DFT results

formula  space group  case  method  remark  lowest principal value of the migration dipole tensor, P_saddle − ⟨P_ground⟩ with the ground state averaged over its orientations (positive when it dilates the lattice) [eV]  intermediate principal value of the saddle-point elastic dipole tensor relative to the orientation-averaged ground state (positive = expansive) [eV]  max. principal value of the migration dipole tensor, transition state minus orientational average of the ground state (> 0 for expansion) [eV]
3C-SiC  F-43m  N migration by the interstitial mechanism, path: the lowest for long-range travel, charge 0  PBEsol  a rival form or path lies close; not checked against measurements  -19.7  -4.0  10.2
diamond cubic silicon  Fd3̄m, cubic  diffusion of interstitial Co, path: the lowest for long-range travel, charge +1  PBEsol  the same calculation in r2SCAN missed its lab check  -1.5  -1.5  5.7
β-gallia  C2/m, monoclinic  diffusion of the B_{Ga}-v_{Ga} complex, path: the lowest for long-range travel along one line, charge -3  r2SCAN  a rival form or path lies close; not checked against measurements  -6.6  1.2  2.4
c-indium sesquioxide  -  diffusion of the Fe_{In}-v_{In} complex, path: the lowest for long-range travel, charge -3  PBEsol  a rival form or path lies close; the supercell may bias an open shell's anisotropy; not checked against measurements  -7.2  2.0  4.1